First-principles data

Compound & Space group & System & Functional & Remark & Highest phonon wavenumber at q = 0 (without LO–TO splitting) [cm^-1] \\
\hline
PtNa2S2 & Immm & - & MACE-MPA-0+D3(BJ) (machine-learned potential) & without LO-TO splitting & 335 \\
beta-AuSe & C2/m & +1% uniaxial strain along [001] & rVV10 & without LO-TO splitting & 207 \\
SnSe & P3m1 & +2.4% biaxial strain in the (0001) plane & r2SCAN+rVV10 & without LO-TO splitting & 189 \\
HgB2C8N8 & P-3m1 & - & PET-MAD-S 1.6+D3(BJ) (machine-learned potential) & without LO-TO splitting & 2206 \\
AlSc2Hf & P4/mmm & - & PET-MAD-S 1.6 (machine-learned potential) & without LO-TO splitting & 283 \\
AlSc2YN4 & R-3m & - & r2SCAN+D3(BJ)-ATM & without LO-TO splitting & 691 \\
AlGa2BP4 & P-42m & on the lattice of Ga2AlBAs4 & PET-OMat-S (machine-learned potential) & without LO-TO splitting & 482 \\
GaLi3 & Fm-3m & - & r²SCAN & without LO-TO splitting & 387 \\
AlPtMoW & F-43m & on the lattice of WMoNiAl & GGA-PBEsol & without LO-TO splitting & 337 \\
InLu5 & P4/mmm & on the lattice of Y5In & SevenNet-0 (machine-learned potential) & without LO-TO splitting & 90 \\
In2B2N2SbAs & Cm & - & PET-OMat-S (machine-learned potential) & without LO-TO splitting & 854 \\
AgCd2Fe & P4/mmm & +1% biaxial strain in the (001) plane & HSE & doubtful; without LO-TO splitting & 178 \\